DFT results

[PBEsol on HSE06 geometries] aluminum nitride, B_Al–Ge_Al pair, charge 0, spin 1/2, about C1 symmetry, nucleus: Al with 4 N at 1.88 to 1.90 Å, 6.12 Å from the atom with the most spin (remark: this charge is never the stable one; rough, as it's sensitive to the k-mesh; the isotropic part lacks core polarization): ²⁷Al isotropic hyperfine coupling constant = 48.0 MHz, ²⁷Al anisotropic hyperfine constant b (A∥ = a + 2b) = 1.27 MHz